Computed values

With r2SCAN+SOC, we obtain for ZrCo12B6 (R-3m) a m_L(Zr) with spins along the c direction of 0.001 μ_B and a local orbital moment on Zr for spin quantisation along the a axis of -0.012 μ_B. With DFT (r2SCAN), we obtain for Pd2Ag3Au (Cmmm) an absolute value of the nuclear quadrupole coupling constant of gold of 119 MHz and a highest Au NQR frequency of 59.4 MHz. Calculations on Ni2Rh5Pt (I4/mmm) with r2SCAN+SOC yield a MAE per unit volume of -0.044 MJ/m³ and a MCA energy of -0.0042 meV per magnetic atom. Calculations on monoclinic LaVO4 (on the r2SCAN structure) with evGW0 yield a calculated min. direct gap of 6.11 eV.